crystal; space group; theory; result
trigonal PbBiIO₆; P312; r2SCAN; formation energy -0.77 eV/atom
rhombohedral InSbO₃; R3̄; HSE06; calculated band gap 4.22 eV
Mg4PdPt3; R-3m; r2SCAN; "states at the Fermi level per eV per atom of its element (Pd 4d) 0.31; states at the Fermi level per eV per atom of its element (Pt 5d) 0.30"
monoclinic Cu₂NiSiO₅; C2/m; r2SCAN+U shifted to the HSE06 gap; "refractive index at long wavelengths 1.90; electronic permittivity 3.62; refractive index at 589 nm 1.96; birefringence at long wavelengths 0.061; birefringence at 589 nm 0.065; Abbe number 19"
LaSc2Mg; P4mm; r2SCAN; "plasma frequency 2.89 eV; rms Fermi velocity 3.31 ×10⁵ m/s; resistivity times mean free path 20.8 ×10⁻¹⁶ Ω m²; lowest plasma frequency 1.63 eV; highest plasma frequency 3.35 eV; resistivity times mean free path along best axis 15.8 ×10⁻¹⁶ Ω m²"
Na5TaO5; C2/c; r2SCAN shifted to the HSE06 gap; "refractive index at 589 nm (along b) 1.69; refractive index at 589 nm (at 35° from c) 1.71; refractive index at 589 nm (at 52° from a) 1.74"
tetragonal Cs₄US₅; I4; r2SCAN+rVV10; band centre from the valence band top (filled shells, S 3p) -1.32 eV
tetragonal ScPt₅B; P4/mmm; r2SCAN; "interband ε2 (0.5 eV) 28; interband ε2 (0.75 eV) 27; interband ε2 (1 eV) 19; interband ε2 (1.25 eV) 17; interband ε2 (1.5 eV) 19; interband ε2 (2 eV) 24"
monoclinic CoCu₅; C2/m; r2SCAN; "nearest neighbours (Co–Co) 2.51 Å; nearest neighbours (Cu–Cu) 2.51 Å"
cubic ScIrPtZn; F4̄3m; r2SCAN; "interband ε2 (3 eV) 9.6; interband ε2 (5 eV) 12"
tetragonal Ca₂Ir₄ZnSi₃; P4̄m2; r2SCAN; resistivity times mean free path along worst axis 28.9 ×10⁻¹⁶ Ω m²
tetragonal LaCuAsP; I4/mmm; r2SCAN; "interband ε2 (0.5 eV) 13; interband ε2 (0.75 eV) 19; interband ε2 (1 eV) 15; interband ε2 (1.25 eV) 9.6; interband ε2 (1.5 eV) 11; interband ε2 (2 eV) 11"
orthorhombic Gd₃GaS₆; Cmc2₁; r2SCAN; "energy above hull 0.0 meV/atom; cohesive energy 5.25 eV/atom; density 5.19 g/cm³"
doubly ordered perovskite NaHoNiWO₆; -; r2SCAN+U; distance to the next valence band of its spin 0.00 eV
trigonal Sr₂LaF₇; P3m1; HSE06; calculated band gap 8.59 eV
orthorhombic ScPdPt; Cmcm; r2SCAN; states at the Fermi level 0.38 per eV per atom
tetragonal Cs₅AsP₄S₁₂; P4₂/m; r2SCAN+rVV10; "energy above hull 0.0 meV/atom; cohesive energy 3.55 eV/atom; density 3.18 g/cm³"
monoclinic Ag₂V₂O₇; C2/m; r2SCAN; "field gradient Vzz (Ag) -6.73 ×10²¹ V/m²; field gradient's asymmetry (Ag) 0.40; field gradient Vzz (V) 4.13 ×10²¹ V/m²; field gradient's asymmetry (V) 0.01; quadrupole coupling size (V) 5.19 MHz; highest NQR line (V) 1.11 MHz"
SrRuPdSn2; P4/nmm; r2SCAN; "mean Bader charge (Sr) 1.42 e; mean Bader charge (Ru) -0.74 e; mean Bader charge (Pd) -0.97 e; mean Bader charge (Sn) 0.14 e"
monoclinic RbScCr₂O₈; C2/m; r2SCAN; "electrons per atom (filled shells, Rb 4p) 6.0; band centre from the valence band top (filled shells, Rb 4p) -7.97 eV; electrons per atom (filled shells, Sc 3d) 1.1; band centre from the valence band top (filled shells, Sc 3d) -2.74 eV; electrons per atom (filled shells, Cr 3d) 3.9; band centre from the valence band top (filled shells, Cr 3d) -3.59 eV"
monoclinic Fr₂K₃H₅; C2/m; r2SCAN+rVV10 shifted to the HSE06 gap; "refractive index at long wavelengths 1.69; electronic permittivity 2.87; refractive index at 589 nm 1.75; birefringence at long wavelengths 0.012; birefringence at 589 nm 0.014; Abbe number 16"
CaAg10Al2; Fmmm; r2SCAN; "width of hyperbolic range 0.00 eV; mean interband ε2 from 800 to 2500 nm 54"
monoclinic BaLaF₅; C2/c; r2SCAN; "gap slope with pressure 33.8 meV/GPa; calculated gap slope with log volume -2.16 eV; hydrostatic bulk modulus 64.0 GPa"
cubic Fr₂NaCmCl₆; Fm3̄m; r2SCAN+rVV10; "nearest neighbours (Cm–Cl) 2.69 Å; nearest neighbours (Na–Cl) 2.72 Å; nearest neighbours (Fr–Cl) 3.82 Å"
trigonal Sc₃GaCN; P3̄m1; r2SCAN; volume 15.1 Å³/atom
MgFeAlO4; P4122; HSE06; calculated least direct gap 3.54 eV
orthorhombic SrMg₇Zn₅; Imm2; r2SCAN; "electrons per atom (filled shells, Zn 3d) 10; band centre from the Fermi level (filled shells, Zn 3d) -7.50 eV"
monoclinic AuAlS₂; Cc; r2SCAN; distance to the next valence band 1.18 eV
tetragonal RhNbO₄; I4₁md; r2SCAN; "elastic constant (C11) 497 GPa; elastic constant (C12) 32.8 GPa; elastic constant (C13) 184 GPa; elastic constant (C33) 365 GPa; elastic constant (C44) 90.5 GPa; elastic constant (C66) 31.2 GPa"
CaCu3Mn2Ru2O12; C2/m; r2SCAN+U; magnetic moment 0.25 μB/atom
tetragonal Hf₂TiZn; P4/mmm; r2SCAN; "interband ε2 (3 eV) 16; interband ε2 (5 eV) 8.0"
orthorhombic CdNiF₄; Cmmm; r2SCAN+U; electron effective mass 0.49 m_e